First-principles data

* CrZrNbN3 in I4mm: GGA-PBEsol D(E) averaged from about 0.2 eV below to about 0.2 eV above EF 0.406 states/eV per atom, spin polarization around the Fermi energy -0.92 %, maximum local spin moment 2.383 Bohr magnetons, MAE (positive for easy axis) -0.021 meV/atom, magnetocrystalline anisotropy energy density (positive for an easy axis) -0.313 MJ/m³, element-resolved orbital moment for the most magnetic element -0.024 Bohr magnetons